{"formula": "tetragonal Cu2MgSiTe4", "sg": "I-42m, No. 121", "case": "positive charge carriers (holes)", "xc": "r²SCAN with spin–orbit coupling", "remark": "The undoped crystal's own electrons and holes change the coefficient by 10 μV/K or more up to 10¹⁸ per cm³ at 900 K, and the second set's often at heavier doping and lower temperature too. Those values hang on the gap, and on giving electrons and holes the same relaxation time. r2SCAN usually makes a gap too narrow. HSE06 gives these bands a gap of 1.37 eV", "Seebeck coefficient at 600 K and a carrier concentration of 1e+18 cm⁻³ [μV K⁻¹]": 562, "Seebeck coefficient at 600 K and a carrier concentration of 1e+19 cm⁻³ [μV K⁻¹]": 366, "Seebeck coefficient at 600 K and a carrier concentration of 1e+20 cm⁻³ [μV K⁻¹]": 185, "Seebeck coefficient at 600 K and a carrier concentration of 1e+21 cm⁻³ [μV K⁻¹]": 78}
{"formula": "rhombohedral Sr4HfO6", "sg": "R-3c, No. 167", "case": "positive charge carriers (holes)", "xc": "HSE06 with spin–orbit coupling", "remark": "The holes are so heavy that they may hop rather than move in bands, which the calculation assumes", "Seebeck coefficient at 900 K and a carrier concentration of 1e+18 cm⁻³ [μV K⁻¹]": 868, "Seebeck coefficient at 900 K and a carrier concentration of 1e+19 cm⁻³ [μV K⁻¹]": 670, "Seebeck coefficient at 900 K and a carrier concentration of 1e+20 cm⁻³ [μV K⁻¹]": 472, "Seebeck coefficient at 900 K and a carrier concentration of 1e+21 cm⁻³ [μV K⁻¹]": 276}
{"formula": "rhombohedral BaNi2V2O8", "sg": "R-3, No. 148", "case": "at 300 K", "xc": "r²SCAN+U", "κ_L,a [W/m-K]": 4.4, "κ_lat (b axis) [W/m-K]": 4.4, "κ_L along c [W/m-K]": 2.0}
{"formula": "AgMgInSe3", "sg": "Cm", "xc": "r²SCAN+rVV10 and r²SCAN", "maximum longitudinal piezoelectric stress coefficient [C/m²]": 0.29, "maximum longitudinal piezoelectric strain constant [pC/N]": 7.4, "max. piezo charge constant d (shear mode) [pC/N]": 12.7, "magnitude of the hydrostatic piezoelectric coefficient d_h [pC/N]": 0.5, "maximum g_33 over all directions [mV m/N]": 92.1, "max. thickness-mode k² [%]": 1.4}